Calculations on a free-standing (0001) film of 6 cation layers cut from hexagonal (P-3m1) La2O3 (indexed on a 3.9 × 3.9 × 6.1 Å cell, 2×2 cell, bare, doped with 1 Y for La per 53 Å² cell, dopants in the outermost cation layer) with LDA on r2SCAN+rVV10 geometries (remark: not checked against measurements) yield a solution energy (taking up bixbyite Y2O3 and giving off hexagonal La2O3) of 0.676 eV per Y and a change in vacuum-level offset upon doping (face nearer the dopants minus far face) of -0.12 eV.

Calculations on the band of the Ta-O stretch of O bonded to Hf and Ta (one mode per cell) at the reacting site after the step O-H* + TaCl5 → O-TaCl4* + HCl on hydroxylated monoclinic HfO2(-111), with 2.3 terminal OH and 2.3 bridging OH per nm² (1.3 nm² cell) with PBEsol (remark: not checked against measurements; the product may have lower forms; rough, from few k-points) yield an IR band intensity per simulation cell (sum over both field directions parallel to the surface) of 310 km/mol.

Calculations on an In atom (with a share of the trapped electrons; neighbours O at 2.13, 2.20, 2.23, 2.23 and 2.42 Å; nearest metal Ga at 3.07 Å; 1.98 Å from the defect) at an O vacancy (charge 0; the missing O was bonded to 3 In and 1 Ga; nearest metals Ga at 1.6 Å, In at 2.0 Å, In at 2.6 Å, In at 2.6 Å and In at 3.6 Å) in non-crystalline In–Ga–Zn oxide with [In]:[Ga]:[Zn] = 3:2:1 with r2SCAN ΔSCF (remark: not checked against measurements; a learned potential made the glass) yield an In 3d XPS binding energy shift vs. the mean over In atoms in the defect-free film of -0.20 eV.

With r2SCAN, we obtain for a Zn atom (bonded to 4 O; 3.50 Å from the defect) at interstitial H (charge -1; as H on metal; nearest metals In at 1.8 Å, Zn at 2.6 Å, In at 3.1 Å, Zn at 3.1 Å and Zn at 3.1 Å) in amorphous In-Zn oxide (In:Zn = 1:1) (remark: not checked against measurements; a learned potential made the glass; usually not the lowest form at this charge; without the cell's charged background, about 0.2 eV higher per unit of positive charge; with the core hole its sign may differ) a Zn 1s binding energy shift in the initial-state approximation, relative to the Zn mean in the pristine film of 0.28 eV and a Zn 1s binding energy shift without final-state effects, relative to the same atom in the absence of the defect of -0.05 eV.

With HSE06 ΔSCF on r2SCAN+rVV10 geometries, we obtain for a C atom (bonded to H, N and C; one of 2 alike) of intact adsorbed pyridine on hydroxylated wz-ZnO(0001) (5.6 μ-OH nm⁻²) (at a coverage of 0.92/nm²) (remark: not checked against measurements; the slab has an unscreened polarization field; a bond of the surface opens; less sure, as electrons probably drifted into a level that the hole pulls down) a CLS of C 1s relative to C bonded to H, N and C in gaseous pyridine (C5H5N) of -1.35 eV.

With optB88-vdW//rev-vdW-DF2, we obtain for SiH2CH3 adsorbed on Ni/Si-terminated NiSi(111) precovered with 1.9 Me-amd per nm² (1.54 nm² cell, Me-amd: N,N'-dimethylacetamidinate) (remark: the same calculation in rev-vdW-DF2 missed its lab check on clean surfaces; the layer rearranges into a higher form than its reference, and a lower one may exist; the search may have missed a lower arrangement of the layer; the clean surface's cell may differ in width) a ΔΔE_ads vs. clean surface (positive = weaker binding) of 0.14 eV.

Calculations on an O atom (bonded to 4 Zn at 1.96 to 2.16 Å) in amorphous indium-zinc oxide (1:5 In:Zn) (no defects, quench #4) with r2SCAN (remark: such values missed their lab check; a learned potential made the glass) yield a ¹⁷O quadrupolar coupling constant C_Q of 2.28 MHz and a η (EFG) of 0.48.

Calculations on a Zn atom (neighbours O at 1.90, 1.94, 1.98 and 2.06 Å; nearest metal Ga at 2.74 Å; 2.34 Å from the defect) at interstitial H (charge +1; as a hydroxyl; nearest metals Zn at 2.3 Å, Zn at 2.4 Å, Zn at 2.5 Å, Ga at 2.6 Å and In at 2.9 Å) in a-InGaZnO4 obtained at a quenching rate of 3 K ps⁻¹ with LAK on r2SCAN geometries (remark: such values missed their lab check; a learned potential made the glass; includes a lasting rearrangement of the glass) yield a ⁶⁷Zn C_Q of 22.9 MHz and a η (EFG) of 0.68.

Calculations on the reaction AlH(hfac)* → Al(hfac)* + H* on Ir(111) (hfac: hexafluoroacetylacetonate) with rev-vdW-DF2 (remark: this method missed its lab check; a bond is so stretched that an adsorbate may be little more than its pieces; no saddle was found on the path) yield a ΔE_max of the proposed path vs. adsorbed reactant of 0.11 eV.

With HSE06 on r2SCAN geometries, we obtain for rhodium interstitial in amorphous Na2Si2O5 (net charge +3, Fermi energy at midgap, cell average over ground-state sites) (remark: not checked against measurements; a learned potential made the glass) an E_sol vs. isolated Rh atom of -0.54 eV.

Calculations on a C atom (in C10H10O3Sc; bonded to H, 2 C and Sc; C-C 1.47 to 1.52 Å, C-Sc 2.31 Å) of the adsorbed product of the step O-Sc(C5H5)2* + O3 → O-Sc(C5H5)(C5H5O3)* (earlier: ScCp3 binds at O-H and loses Cp as CpH) on SiO2(101) (α-cristobalite, single SiOH: 4.9 nm⁻²) (at a coverage of 0.61/nm²) with r2SCAN on r2SCAN+rVV10 geometries (remark: the product may have lower forms) yield a Bader effective charge of carbon in the ground state of -0.31 e, a final-state Bader charge of C, including the core-hole charge of -1.15 e and an adsorbate Bader electron gain in the core-hole state (overstates charge transfer) of 0.11.

Calculations on the reaction O-GaEt2* + OH → O-GaEt(OH)* + Et (ligand's substitution by a radical; following O-H* + GaEt3 → O-GaEt2* + C2H6; the grafted Ga is bonded to one O and one OH of the surface) on hydroxylated beta-Ga2O3 (010) surface with 5.8 terminal and 5.8 bridging OH groups per square nanometre (A = 1.37 nm² per surface cell) with r2SCAN+rVV10 yield a zero-point energy correction to the reaction energy from the separated reactants to the separated products of -0.02 eV.

With rev-vdW-DF2, we obtain for an ordered monolayer of the thiol C6HF5S (R-SH → RS* + ½ H2, R = pentafluorophenyl) on bare Mo(110) substrate (remark: not checked against measurements; a small difference, which magnifies errors) a differential reaction energy per molecule from 3.58 to 4.09 molecules/nm² (negative = favorable) of -2.4 eV.

With r2SCAN ΔSCF on r2SCAN+rVV10 geometries, we obtain for a C atom (bonded to H and 2 C, and to 2 W of the surface) of intact adsorbed tricarbonyl(1,3-cyclohexadiene)ruthenium on adsorbate-free W(110) (at a coverage of 0.88/nm²) (remark: its lab check passed, but had no case like this; partly dissociated, with a bond stretched by over 18%) a C 1s binding energy (referenced to the Fermi level, calibrated to one measured line) of 284.43 eV.

With r2SCAN-D4/SMD//B3LYP-D4, we obtain for GeH2(OH)-GeH3 as a germanium cluster model, Ge-Ge bond oxidized by CH3CO3H(aq) with HF(aq) (stepwise oxidation mechanism, with 3 additional explicit waters, etchant as a preformed complex at 1 M) (remark: this method missed its lab check; ωB97M-V's barriers for Ge and SiGe are far above those from measured etch rates) a Δ‡G at 25 °C (greatest increase from the reactants or any preceding local minimum) of 65.5 kJ/mol and a log10 of the Eyring rate constant per bond (s⁻¹) at 25 °C and 1 M preassociated etchant of 1.3.

Calculations on an O atom (bonded to 1 In and 2 Ga; 2.94 Å from the defect) (the lower in coupling of 2 such) at interstitial H (charge -1; as H on metal; nearest metals Ga at 1.8 Å, In at 1.9 Å, Ga at 3.1 Å, Ga at 3.3 Å and Ga at 3.3 Å) in non-crystalline In–Ga–Zn oxide with [In]:[Ga]:[Zn] = 1:3:2 with r2SCAN (remark: such values missed their lab check; a learned potential made the glass; usually not the lowest form at this charge; includes a lasting rearrangement of the glass) yield a ¹⁷O quadrupolar coupling constant C_Q of 5.23 MHz and a η (EFG) of 0.54.

With PBEsol, we obtain for ZrO2 (polar orthorhombic, No. 29) doped with La and W on 12.5% and 6.25% of the cation sites respectively (fully relaxed, one Zr26La4W2O64 special quasirandom structure (SQS), single-domain, x_1 along the long axis and x_3 along P, with P referenced to fluorite) (remark: not checked against measurements) a piezoelectric charge coefficient (d33) of -4.3 pm/V, a piezoelectric charge coefficient (d31) of -4.9 pm/V, a piezoelectric charge coefficient (d32) of -0.4 pm/V, a piezoelectric charge coefficient (d15) of -3.1 pm/V, a piezoelectric charge coefficient (d24) of 10.5 pm/V and an effective thin-film piezoelectric constant d33,f, clamped in plane, along c of -5.93 pm/V.

Calculations on Si(CH3)3(OC(CH3)(CHC(CH3)(O))) adsorbed on Pt(111) with detailed balance with unit sticking on rev-vdW-DF2 (remark: this method missed its lab check on binding energies) yield a log10 k_des (s⁻¹) at 200 °C of 1.2, a log10 k_des (s⁻¹) at 300 °C of 4.5 and a log10 k_des (s⁻¹) at 400 °C of 6.8.

Calculations on an isolated slab with 6 metal-atom layers built from bulk P21/c ZrO2 in the (-111) orientation (2×1, no adsorbates, 2 La_Zr + 1 V_O / 89 Å², dopants mid-film) with LDA on r2SCAN+rVV10 geometries (remark: not checked against measurements) yield a La solution energy with hexagonal La2O3 as reactant and monoclinic ZrO2 as product of 0.849 eV per La and an absolute change on doping in the vacuum-level difference between the two faces of 0.29 eV.

With r2SCAN, we obtain for an In atom (with a share of the trapped electrons; neighbours O at 2.16, 2.23, 2.25, 2.37 and 2.56 Å; nearest metal Zn at 2.91 Å; 3.02 Å from the defect) at interstitial H (charge -1; as a hydroxyl; nearest metals In at 2.4 Å, In at 2.5 Å, Zn at 2.6 Å, Zn at 2.8 Å and In at 3.0 Å) in amorphous indium-zinc oxide (1:3 In:Zn) (remark: a learned potential made the glass; it may ionize in a larger cell; metals trap two of the electrons, and in HSE06 such forms are almost never as stable as charge +1) a change in atomic-sphere s occupancy Δns (same atom, with the defect minus without) of 0.09.

With RPBE on rescaled r2SCAN geometries, we obtain for cleavage through a sheet of interstitial H in the (0001) plane of Ru (space group P63/mmc) (7.9 H per nm² or 1 per 2 primitive cells of the plane, neutral cell, cut between atomic planes 2.13 Å apart) a relaxed ΔW_sep per H atom (bulk-to-surface E_seg, negative if embrittling) of -0.91 eV and a relative change in relaxed W_sep vs. the pure crystal of -23.1 %.

With HSE06 ΔSCF on r2SCAN+rVV10 geometries, we obtain for a W atom (in F5W; bonded to 5 F, and to O of the surface) of the adsorbed product of the step O-H* + WF6 → O-WF5* + HF on amorphous Al2O3 with 7.2 OH per nm² (coverage 0.90 per nm²) (remark: its lab check passed, but had no case like this; one small patch, and a learned potential made the glass; the surface is metastable, as it has a lower form; its calibration, in a metal, may not carry over; the product may have lower forms; less sure, as electrons probably drifted into a level that the hole pulls down; functionals disagree widely; less sure for a transition metal in a compound) a W 4f7/2 binding energy (referenced to the vacuum level of the adsorbate-free surface, calibrated to one measured line) of 43.21 eV.

With r2SCAN+rVV10//rev-vdW-DF2, we obtain for the dissociation SiH3CH3* → CH3* + SiH3* on the Si-terminated RhSi(011) surface (MnP structure, axis setting b < a < c) precovered with 12.6 Si atoms per nm² (in-plane cell area 1.58 nm²) (remark: the same calculation in rev-vdW-DF2 missed its lab check on clean surfaces' barriers; the search may have missed a lower arrangement of the layer) an activation barrier relative to the adsorbed reactant of 1.66 eV, a reverse reaction barrier with respect to separately adsorbed products of 2.64 eV and an ETS relative to the gas-phase reactant of 1.32 eV.

With r2SCAN, we obtain for silver interstitial in hydrogenated SiCN glass, 39 at.% hydrogen (total cell charge +1, mean over cells of the lowest-energy site) (remark: the glass is a bond-switching model) a Bader charge of Ag of 0.55 e and a net spin magnetization of 0.0 Bohr magnetons.

Calculations on the perovskite modification of KNbO3 ((110) thin film, biaxial ε = -2%, SG Amm2) with G0W0@PBEsol on r2SCAN+rVV10 geometries (remark: not checked against measurements) yield a calculated energy gap of 3.6 eV.

With r2SCAN+rVV10 on r2SCAN geometries, we obtain for an excess Ir atom in BPSG with B:P:Si = 3:2:14 (net charge -1, Fermi energy at midgap, cell average over ground-state sites) (remark: not checked against measurements; the glass is a bond-switching model) a solution energy referenced to bulk Ir of 5.11 eV and an E_sol vs. isolated Ir atom of -2.46 eV.

With r2SCAN, we obtain for a Ga atom (with a share of the trapped electrons; neighbours O at 1.87, 1.99 and 2.01 Å; nearest metal Ga at 2.53 Å; 1.18 Å from the defect) at an O vacancy with one H 2.0 Å away (charge -1; as H on metal; the missing O was bonded to 3 Ga; the metals nearest to the vacant site are Ga at 1.2 Å, Ga at 1.5 Å, Ga at 2.9 Å, Ga at 3.3 Å and Ga at 3.5 Å) in amorphous gallium-zinc oxide (5:1 Ga:Zn) (remark: such values missed their lab check; a learned potential made the glass; metals trap two of the electrons; includes a lasting rearrangement of the glass) a ⁷¹Ga quadrupolar coupling constant C_Q of 29.4 MHz and a η (EFG) of 0.78.

With DD-r2SCAN, we obtain for P_Si-Va_Si in 4H-carborundum (hk configuration on the Si sublattice, M = 3 μB (q = 0) and 2 μB (q = -1), metastable geometry in the 0 charge state) (remark: such values missed their lab check) a Franck–Condon relaxation energy in charge state 0 after a vertical transition from charge state -1 of 0.33 eV, a dimensionless Huang–Rhys coupling constant S for the defect relaxing in charge state 0 from its charge -1 geometry of 4.9, an effective phonon energy ħΩ in charge state 0, along the 0/-1 configuration coordinate of 58 meV, a Franck–Condon relaxation energy in charge state -1 after a vertical transition from charge state 0 of 0.29 eV, a dimensionless Huang–Rhys coupling constant S for the defect relaxing in charge state -1 from its charge 0 geometry of 4.3 and an effective phonon energy ħΩ in charge state -1, along the 0/-1 configuration coordinate of 57 meV.

Calculations on the decomposition of adsorbed Al(CH3CH(CH2)CH3)Cl2 to adsorbed AlCl2 and CH3CH(CH2)CH3 on aluminum-terminated NiAl(100) with rev-vdW-DF2 (remark: this method missed its lab check; the barrier may be far too high, as the top wasn't joined to the reactant; no saddle, as the path falls straight to the products) yield a ΔE_max of the proposed path vs. adsorbed reactant of 0.58 eV and a maximum energy along the proposed reaction path, relative to the gas-phase reactant of -2.13 eV.

Calculations on InN (space group P63mc) with 1.39% Se occupancy of the N sites (4.5×10²⁰ Se atoms per cm³) (periodic dopants in the neutral charge state, lattice vectors of the r2SCAN-relaxed undoped host, spin-orbit effects omitted) with LAK on r2SCAN geometries (remark: the same calculation in HSE06 missed its lab check) yield a Fermi level relative to the valence band maximum of 1.532 eV, an optical band gap widening of 1.289 eV, an optical effective mass of the conduction electrons of 0.326 m_0 and a Drude plasma frequency of 1.37 eV.

With r2SCAN, we obtain for an extra C atom in amorphous Ta50C25N25 (mean over cells, at the highest saddle of the easiest endless path) (remark: a learned potential made the glass) a r_min from C to the host of 1.58 Å and a number of nearest neighbours of C of 4.3.

Calculations on Sr and Sn co-doped wurtzite AlN (25% and 25% of cation sites, respectively) (zero stress, one Al24Sr12Sn12N48 special quasirandom structure (SQS), single-domain) with HSE06 (remark: not checked against measurements) yield a stiffness coefficient C11 of 188 GPa, a stiffness coefficient C12 of 92 GPa, a stiffness coefficient C13 of 79 GPa, a stiffness coefficient C33 of 204 GPa and a stiffness coefficient C44 of 58 GPa.